When inward diffusion of O at hexagonal MoSi<sub>2</sub>(10-11) terminated by Si (O_ads → O_sub for the weakest-bound of 4 adatoms per cell (5.6 atoms nm⁻²), minimum-energy sites, subsurface site taken within the first 2.15 Å, coadsorbates staying on the surface) is calculated with rev-vdW-DF2 + harmonic transition-state theory (remark: not checked against measurements; rough, as the saddle is mainly a motion of other atoms; the saddle leads to a state with a displaced host atom), the log10 of the rate constant in s⁻¹ (200 °C) is -8.3, the log10 of the rate constant in s⁻¹ (300 °C) is -4.5 and the log10 of the rate constant in s⁻¹ (400 °C) is -1.9.